Computed values

At the HSE06 hybrid DFT level, ordered RhAsTe0.75S0.25 (Cm) shows a density of states within about 0.4 eV of the Fermi energy of 0.044 states/eV per atom.
At the DFT (PBEsol) level, CoAlGe (P4/nmm) (+2% biaxial strain parallel to (110)) shows a magnetic moment of 0.12 μB per atom.
According to rigid-ion Morse (force field), ordered Mg0.5Zn0.5O (Pmmn) (under an applied pressure of 12 GPa) has an average volume per atom of 8.8 Å³/atom.
According to DFT-LDA, CaMg2Sb2 (P-3m1) has an E_f of -0.76 eV per atom.
According to DFT (PBEsol), TlGeI3 (R-3) has an E_f of -0.59 eV per atom.
According to PET-OMAD-S (machine-learned potential), NbAuAl (I4mm) has a Hill shear modulus of 52.97 GPa, a VRH-averaged elastic modulus E of 142.8 GPa, an elastic stiffness coefficient c11 of 214.4 GPa, an elastic stiffness coefficient c12 of 111.7 GPa, an elastic stiffness coefficient c13 of 143.3 GPa and an elastic stiffness coefficient c33 of 184.6 GPa.
According to DFT (PBEsol), spinel ZnSc2O4 has an electron effective mass m* of 0.43 m_e.
At the PET-OMAD-S (machine-learned potential) level, YZr2Rh3 (P4/mmm) shows an E_f of -0.80 eV per atom.
At the PET-OMAD-S (machine-learned potential) level, ordered Sn0.5Ge0.25Si0.25 (R3m) (remark: without LO-TO splitting) shows a highest phonon wavenumber at q = 0 (without LO–TO splitting) of 358 cm-1.
According to DFT (PBEsol), TaMoSi2C4 (P3m1) (at 4 GPa) has a theoretical Eg of 0.00 eV.
According to DFT (PBEsol), Sr2AuAs (R-3m) has an elastic stiffness coefficient c44 of 29.18 GPa, a Hill-averaged Poisson ratio of 0.278, a longitudinal acoustic velocity (polycrystalline average) of 2.939 km/s, a S-wave velocity of the polycrystalline material of 1.630 km/s and an elastic-constant Debye temperature TD of 172.2 K.
According to DFT (PBEsol), La2HfN (Immm) has an E_f of -0.73 eV per atom.